Calculated properties

At the r2SCAN+U level, Ca2MnTaO6 in P21/m shows a net spin moment of 0.00 Bohr magnetons per atom.